{"formula": "ordered Hf0.5Zr0.5O2", "sg": "Pc, No. 7", "case": "defect pair of a Mg-on-Hf substitution and an O vacancy, polar orthorhombic phase, Hf and Zr in alternate (001) planes, charge -1, spin 1/2, on the O site with 2 Hf and 1 Zr at a mean 2.11 Å, about C1 symmetry, nucleus: O with 1 Hf at 2.01 Å, 1 Zr at 2.10 Å and 1 Mg at 2.12 Å, 3.14 Å from the atom with the most spin", "xc": "DFT-HSE06", "isotropic ¹⁷O hyperfine coupling a [MHz]": -22.2, "axial ¹⁷O hyperfine coupling b (A∥ = a + 2b) [MHz]": -2.97, "quadrupole coupling eQVzz/h of ¹⁷O [MHz]": 0.89, "field-gradient asymmetry η": 0.88, "net spin on the atom (in its Voronoi cell) [electrons]": 0.041, "net s spin on the atom (in its PAW sphere) [electrons]": 0.003}
{"formula": "amorphous oxide with a metal composition of In:Ga:Zn = 2:1:2", "case": "O atom (bonded to 1 In and 2 Ga; 2.92 Å from the defect) at an O vacancy (charge +2; the missing O was bonded to 2 In and 1 Zn; nearest metals In at 2.2 Å, In at 2.3 Å, Zn at 2.5 Å, Zn at 2.9 Å and Ga at 3.5 Å)", "xc": "DFT-r2SCAN", "remark": "such values missed their lab check; a learned potential made the glass", "quadrupole coupling C_Q of ¹⁷O [MHz]": 5.12, "field-gradient asymmetry η": 0.44}
{"formula": "α-cristobalite SiO2(101) surface with 4.9 single silanol groups/nm²", "case": "reaction O-SiMe2(OMe)* + H2O → O-SiMe2(OH)* + MeOH (co-reactant's ligand exchange; following O-H* + SiMe2(OMe)2 → O-SiMe2(OMe)* + MeOH; the grafted Si is bonded to one O of the surface), 1.63 nm² cell", "xc": "transition-state theory on r²SCAN+rVV10", "remark": "this method missed its lab check on barriers; a higher saddle may lie on the way", "log10 of the rate constant of crossing the barrier in s⁻¹ (from the adsorbed state, 300 °C)": 1.5, "log10 of the rate constant of crossing the barrier in s⁻¹ (from the adsorbed state, 400 °C)": 2.9}
{"formula": "amorphous Ga-Zn oxide (Ga:Zn = 2:1)", "case": "Ga atom (neighbours O at 1.81, 1.83, 1.86 and 1.87 Å; nearest metal Zn at 3.13 Å; 6.2 Å from the defect) at an O vacancy holding one H (charge 0; as H on metal; the missing O was bonded to 2 Ga and 1 Zn; nearest metals Ga at 1.8 Å, Ga at 1.8 Å, Zn at 2.2 Å, Ga at 3.0 Å and Zn at 3.1 Å)", "xc": "DFT-r2SCAN", "remark": "not checked against measurements; a learned potential made the glass; this method's Ga and In couplings were 30 to 70% too small in two measured radicals; the isotropic part lacks core polarization; this form is never the stable one in HSE06", "isotropic ⁶⁹Ga hyperfine coupling [MHz]": 47.7, "principal ⁶⁹Ga hyperfine value (smallest in size) [MHz]": 46.0, "principal ⁶⁹Ga hyperfine value (middle in size) [MHz]": 46.4, "principal ⁶⁹Ga hyperfine value (largest in size) [MHz]": 50.8}
{"formula": "ordered In0.25Al0.75P", "sg": "P-43m, No. 215", "case": "C at an interstitial site, an ordered alloy", "xc": "DFT-r2SCAN", "remark": "the spin is unsure; a lower state may be missing", "unpaired electrons (charge +2)": 0.0, "unpaired electrons (charge +1)": 1, "unpaired electrons (charge 0)": 0.0, "unpaired electrons (charge -1)": 1, "local moment on the C atom (charge +1, in its PAW sphere) [μB]": 0.34, "local moment on the C atom (charge -1, in its PAW sphere) [μB]": 0.33}
{"formula": "CO(ads) on NiAl(100) with Al termination", "xc": "rev-vdW-DF2", "zero-point energy change on adsorption [eV]": 0.05, "net Bader charge on the adsorbate [e]": -2.64, "work function change on adsorption (one adsorbate per 1.0 nm²) [eV]": 0.11, "highest harmonic wavenumber of the adsorbate [cm-1]": 838}
{"formula": "HfO2 with the monoclinic P21/c structure and dual cation substitution by La (9.38%) and V (9.38%)", "case": "stress-free, one quasi-random Hf26La3V3O64 cell", "xc": "DFT (LDA)", "mean static permittivity (at fixed strain)": 23.9, "lowest principal static permittivity (at fixed strain)": 19.6, "middle principal static permittivity (at fixed strain)": 25.2, "highest principal static permittivity (at fixed strain)": 26.8}
{"formula": "bare hexagonal La2O3(0001)", "case": "C atom (bonded to 2 H, C and S) of intact adsorbed EtSH, coverage 0.83 per nm²", "xc": "HSE06 ΔSCF on r²SCAN+rVV10 geometries", "remark": "its lab check passed, but had no case like this; at best metastable, as a reacted form is lower; a little less sure, as it converged slowly", "core-level C 1s binding energy (from the vacuum level of the adsorbate-free surface, calibrated to one measured line) [eV]": 290.71}
{"formula": "a single Co adatom on Al(111) with Si in a quarter of its top layer", "xc": "r²SCAN+rVV10", "remark": "this method missed its lab check on metal adatoms; the added element's arrangement is assumed; one such structure, met by chance", "adsorption energy from the free atom, once it has entered or rearranged the surface [eV]": -5.161}
{"formula": "pseudomorphic Al0.25Ga0.75N/GaN(0001)", "case": "Al atom (bonded to 3 N at 1.85 Å; 2.1 Å from the defect's centre; 1.4 Å into the Al0.25Ga0.75N from the interface at the Ga face (0001) of GaN) at an N vacancy (charge +1; 3.5 Å into the Al0.25Ga0.75N from the interface at the Ga face (0001) of GaN) in a stack", "xc": "r²SCAN ΔSCF on HSE06 geometries", "remark": "atoms' shifts narrowly missed their lab check; one small model of the interface; the alloy is an ordered stand-in; the frozen core made Al's shifts 12% off in test molecules", "core-level Al 2p binding-energy shift (relative to the same atom without the defect) [eV]": 0.79}
{"formula": "baddeleyite-type hafnium oxide", "case": "defect pair of a N-on-O substitution and a Zr-on-Hf substitution, charge -1, on the O site with 4 Hf at 2.14 to 2.25 Å, atom: Zr with 6 O at 2.06 to 2.28 Å and 1 N at 2.17 Å, part of the defect", "xc": "r²SCAN ΔSCF", "remark": "such values missed their lab check, which had only other elements", "core-level Zr 3d binding-energy shift (relative to Zr on Hf's site at charge 0) [eV]": -0.70, "initial-state part of the Zr 3d shift (relative to Zr on Hf's site at charge 0) [eV]": -0.57, "final-state (screening) part of the Zr 3d shift (relative to Zr on Hf's site at charge 0) [eV]": -0.13}
{"formula": "initially bare Ru(10-10), after adsorbing 13.1 N per nm²", "case": "reaction NH3(g) → N(surface) + 3/2 H2(g), 0.92 nm² cell", "xc": "r²SCAN+rVV10", "remark": "this method missed its lab check; a rebuilt layer, which a real surface needn't reach; r2SCAN+rVV10's magnetism here may be an artefact", "mean reaction energy (from zero up to this coverage) [eV]": 0.64}